Simulation summary

When FeGeS (P2_1/c, #14) is calculated with r2SCAN meta-GGA, the conduction-band effective mass is 1.50 mₑ.
When MnZn4 (C2/m) is calculated with r2SCAN meta-GGA, the main component V_zz of the EFG tensor at Mn is 1.49 ×10²¹ V/m², the EFG asymmetry (Mn) is 0.18, the magnitude of the Mn quadrupole coupling constant is 11.9 MHz and the highest Mn NQR frequency is 3.53 MHz.
When MgPdCm2O6 (P2_1/c, #14) is calculated with r²SCAN shifted to the HSE06 gap, the refractive index at 589 nm for light polarized at 59° to a is 2.46, the 589 nm refractive index for polarization 24° off the c-axis is 2.47 and the refractive index n_b at 589 nm is 2.50.
We ran r2SCAN meta-GGA on ordered Hf0.5Ti0.5O2 (P1, #1) and found that its cohesive energy with SOC is 7.21 eV atom⁻¹.
When BaZnAlSi2 (I-4m2, #119) is calculated with r2SCAN meta-GGA, the elastic constant C11 is 87.9 GPa, the elastic constant C12 is 44.4 GPa, the elastic constant C13 is 60.2 GPa, the elastic constant C33 is 78.0 GPa, the elastic constant C44 is 54.6 GPa and the elastic constant C66 is 48.2 GPa.
When Sb2TeSe2 (R3m, #160) is calculated with r²SCAN+rVV10, the occupied Te 5p band centre relative to the VBM is -2.73 eV, the per-atom electron population of the occupied Se(4p) states is 4.5 and the occupied Se 4p band centre relative to the VBM is -2.98 eV.
When Ta3Ru (P4/mmm) is calculated with r2SCAN meta-GGA, the Drude plasma frequency is 5.30 eV, the √⟨v_F²⟩ is 7.26 ×10⁵ m/s, the product of electrical resistivity ρ and carrier mean free path λ is 13.6 ×10⁻¹⁶ Ω m², the lowest free-carrier plasma energy is 4.31 eV, the Drude plasma energy (maximum over directions) is 5.73 eV and the product of bulk resistivity and mean free path (ρ_0λ) along the optimal axis is 11.7 ×10⁻¹⁶ Ω m².
We ran r2SCAN meta-GGA on HfNiRhIr (Pmmm) and found that its per-atom electron population of the occupied Ir(5d) states is 8.0 and its normalized first moment of the occupied Ir 5d projected density of states about E_F is -2.94 eV.
We ran r2SCAN meta-GGA on Rh5Al2Si (Pbam) and found that its lightness in the CIE L*a*b* color space is 82, its CIE 1976 a* coordinate is -2, its CIELAB b* (+ yellow, − blue) is 0.00 and its CIELAB chroma C* is 2.
We ran r2SCAN meta-GGA on ordered HfAs0.5P0.5 (R3m, #160) and found that its cell volume per atom is 18.8 Å³ per atom.
We ran r²SCAN+rVV10 shifted to the HSE06 gap on VO2(IO3) (Cc, #9) and found that its direct absorption edge (α = 1 μm⁻¹) is 3.50 eV, its computed absorption onset energy minus bandgap is 0.17 eV, its direct absorption edge (α = 10 μm⁻¹) is 3.57 eV, its direct-transition absorption coefficient α(589 nm) is 0.00 per μm and its ideal solar conversion efficiency of a 0.5 micron thick PV cell without phonon-assisted absorption is 1.5 %.
We ran HSE06 hybrid DFT on Sr3TeS2 (Immm, #71) and found that its computed smallest direct band-gap energy E_g,dir is 3.00 eV, its computed E_g^SOC is 2.53 eV and its computed smallest direct gap including spin–orbit coupling (SOC) is 2.87 eV.